First-principles data

According to r2SCAN meta-GGA, Mo2IrNi (I4/mmm) has a mean atomic volume of 14 Å3/atom.